First-principles data

Formula & Symmetry & Case & experiment & Theory & Remark & Result \\
\hline
W2MoGe2Si4 & Imm2 & (010) surface, 4.9 Å film & - & r2SCAN & doubtful: it includes the strain energy of another functional's geometry & surface energy 2.19 J/m² \\
Ga4AlP5 & Imm2 & (100) surface, 7.8 Å film & - & PBE+D3 & - & computed smallest direct gap 1.347 eV \\
Mg3Zn2CdS3Se3 & Cm, no. 8 & - & - & PBEsol & - & computed band gap 1.73 eV \\
Be2LaScO5 & Cc, no. 9 & - & - & SevenNet-l3i5 (machine-learned potential) & - & formation energy -3.07 eV per atom \\
BiNbO4 & Pmn21, no. 31 & - & BiNbO4 (phase not stated): band gap 2.6 eV & PBEsol0 & - & computed band gap 3.85 eV \\
TiRuSi(001) surface & Pnma, no. 62 & 10.9 Å thick & - & r2SCAN & - & work function 3.58 eV \\
Li4Au2SiSn & R3m & neutral Au vacancy (11-fold site), 32-atom cell, from the pure elements & - & MACE-MPA-0 (machine-learned potential) & - & formation energy 1.49 eV \\
RbBaI3 & Pnma, no. 62 & - & - & LDA & doubtful: it includes the strain energy of another functional's geometry & formation energy -2.01 eV per atom \\
Al3In & I4/mmm & Pb substituting for In, 1 in 9 & - & PBE & doubtful & density of states within about 0.4 eV of the Fermi level 0.391 states/eV per atom \\
AgAuSSe(11-20) surface & R3m, no. 160 & 6.0 Å thick & - & PET-OMat-S (machine-learned potential) & - & surface energy 0.04 J/m² \\
Zn6AsP2Br3 & P2, no. 3 & - & - & HSEsol & - & computed band gap 1.17 eV \\
Sn4Ge2SeTe5 & P3m1, no. 156 & In dopant on a Sn site (InSn) (site 1 of 4), site fraction 1/12 & - & r²SCANh & doubtful & net spin moment of the cell 0.492 μB; largest spin moment on one atom 0.052 μB \\
Ta3NbC3 & Cm, no. 8 & - & - & r2SCAN & - & density of states within about 0.4 eV of the Fermi level 0.281 states/eV per atom \\
γ-TiCu(101) surface & P4/nmm, no. 129 & 11.1 Å thick & - & r2SCAN & - & work function 4.39 eV \\
AgBiPCl & - & S dopant on a P site (SP) in a sheet, in-plane strain ε_xx = ε_yy = +1%, 25% S & - & PBEsol & - & height between the outermost atoms 4.519 Å; mean distance from the doped site to its 6 nearest neighbours 2.764 Å; change in area per atom 0.000 % \\
La2SbBi(11-20) surface & R-3m, no. 166 & 6.9 Å thick & - & PBEsol & - & density of states within about 0.2 eV of the Fermi level 0.537 states/eV per atom \\
GeSi2C2Sn & Cm, no. 8 & - & - & PET-OMAD-S (machine-learned potential) & without LO-TO splitting & highest zone-center phonon frequency 770 cm⁻¹ \\
Sb2STe2 & R3m & - & - & PBE+D3(BJ) & - & bulk modulus 42 GPa \\
NaLi3H4 & Pm-3m, no. 221 & - & - & r2SCAN & - & static dielectric constant 22.2 \\
Al6As4SbP & Cm & (010) surface, 6.1 Å film & - & PBE & - & electron affinity 5.03 eV \\
ZrGeO4 & Cmmm & - & - & r2SCAN & - & computed smallest direct gap 1.986 eV \\
FeNiB & - & (010)-cut slab, t_film ≈ 8 Å, surface ∥ parent {100}_tet, Pd replacing the outermost Fe & - & PBEsol & - & mean distance to the nearest neighbour 2.025 Å; height between the outermost atoms 6.837 Å; distance from a replaced site to the nearest atom of the rest of the film 2.091 Å \\
RhCo(10-10) surface & P63/mmc, no. 194 & 6.8 Å thick & - & PBEsol & - & surface energy 2.41 J/m² \\
Te & - & (0001)-cut slab, film thickness ~8 Å & - & PBEsol & - & lattice constant a 4.314 Å; lattice constant b 7.471 Å; height between the outermost atoms 5.491 Å \\